DFT results

| formula | case | method | C–Si distance for the bond formed in the reaction, in the product [Å] | formed C-C bond length in the final state (FS) [Å] |
|---|---|---|---|---|
| 4H-SiC(11-20) that is otherwise covered with H | reaction C2H4(g) → C2H4* (addition to dangling bonds; one C atom bonds to each site) at two top atoms that surface each other across a trough (bare Si and bare C), 1.07 nm² surface cell | r2SCAN+rVV10 | 1.90 | 1.58 |